NpIr2Ge2 (I4/mmm) / SevenNet-l3i5 (machine-learned potential) / lowest zone-center optical phonon frequency (negative if imaginary): 16.21 cm⁻¹
Rb$_2$Sb$_2$OSe$_3$ (P1) / DFT (PBEsol) / lowest zone-center optical phonon frequency (negative if imaginary): 33.18 cm⁻¹ / orientationally averaged electronic relative permittivity ε$_r$,∞: 5.273 / polarization-averaged long-wavelength refractive index: 2.296
Mn$_2$FeS$_4$ (C2/m) / SevenNet-l3i5 (machine-learned potential) / lowest zone-center optical phonon frequency (negative if imaginary): 117.3 cm⁻¹
NbTiO$_4$ (C2/m) / SevenNet-0 (machine-learned potential) / lowest zone-center optical phonon frequency (negative if imaginary): 76.08 cm⁻¹
TaCu2 (Immm) / DFT (PBEsol) / lowest zone-center optical phonon frequency (negative if imaginary): 116.0 cm⁻¹
ZnSn$_4$Se$_2$Te$_3$ (R3m) / PET-OMAD-S (machine-learned potential) / lowest zone-center optical phonon frequency (negative if imaginary): 28.61 cm⁻¹
Ni$_9$Ru$_2$As (P4/mmm) / PET-OMat-S (machine-learned potential) / lowest zone-center optical phonon frequency (negative if imaginary): 87.71 cm⁻¹
InCd$_2$LiSe$_4$ (I$\bar{4}$2m) / DFT (PBEsol) / lowest zone-center optical phonon frequency (negative if imaginary): 49.01 cm⁻¹
TaNbCo2Si4 (P-4m2) / DFT (PBEsol) / lowest zone-center optical phonon frequency (negative if imaginary): -126.7 cm⁻¹
C$_{24}$H$_{16}$ (P2$_1$), at 4 GPa / CHGNet 0.3.0+D3(BJ) (machine-learned potential) (remark: doubtful: it relaxed to a cell whose proportions differ from the given one's by over 8%) / lowest zone-center optical phonon frequency (negative if imaginary): 21.80 cm⁻¹
Fe$_3$SiTe$_2$ (P6$_3$/mmc) / r²SCAN+rVV10 / lowest zone-center optical phonon frequency (negative if imaginary): 18.47 cm⁻¹
MoNb$_2$Al (Immm) / MACE-MPA-0 (machine-learned potential) / lowest zone-center optical phonon frequency (negative if imaginary): 137.2 cm⁻¹
PdTeO3 (P21/m) / rev-vdW-DF2 / lowest zone-center optical phonon frequency (negative if imaginary): 87.21 cm⁻¹ / optical absorption threshold at 10 per micron: 1.688 eV / reflectance at 589 nm: 28.47 % / 589 nm refractive index: 2.986 / k at 589 nm: 0.900 / 193 nm refractive index: 1.660
C$_{20}$H$_8$F$_2$Mn$_2$O$_8$S$_2$ (P$\bar{1}$) / rVV10 / lowest zone-center optical phonon frequency (negative if imaginary): 51.23 cm⁻¹
C$_{10}$H$_8$As$_3$O$_6$V (C2) / rVV10 / lowest zone-center optical phonon frequency (negative if imaginary): -104.3 cm⁻¹
AgLaCaSSe$_2$ (Cmcm) / PET-MAD-S 1.6 (machine-learned potential) / lowest zone-center optical phonon frequency (negative if imaginary): 49.90 cm⁻¹
C$_7$H$_3$F$_2$N (P2$_1$/m), at 2 GPa / HSE06+D3(BJ) / lowest zone-center optical phonon frequency (negative if imaginary): 42.45 cm⁻¹
Sn$_4$Au$_2$Pd (R$\bar{3}$m) / SevenNet-l3i5 (machine-learned potential) / lowest zone-center optical phonon frequency (negative if imaginary): 18.33 cm⁻¹
Al$_3$RuCo$_4$ (P4mm) / PET-OMat-S (machine-learned potential) / lowest zone-center optical phonon frequency (negative if imaginary): 113.3 cm⁻¹
Ni$_2$PdLa$_3$ (P4/mmm) / MACE-MPA-0 (machine-learned potential) / lowest zone-center optical phonon frequency (negative if imaginary): 20.61 cm⁻¹
Au$_5$Ge (R32) / DFT (PBEsol) / lowest zone-center optical phonon frequency (negative if imaginary): 26.46 cm⁻¹
Al$_8$W (I4/mmm) / DFT (PBEsol) / lowest zone-center optical phonon frequency (negative if imaginary): 111.5 cm⁻¹
ordered Cd$_{0.5}$Zn$_{0.5}$S$_{0.25}$Se$_{0.75}$ (P3m1) / PET-OMAD-S (machine-learned potential) / lowest zone-center optical phonon frequency (negative if imaginary): 28.78 cm⁻¹
Z-phase CrTaN (P4/nmm) / DFT (PBEsol) / lowest zone-center optical phonon frequency (negative if imaginary): 107.4 cm⁻¹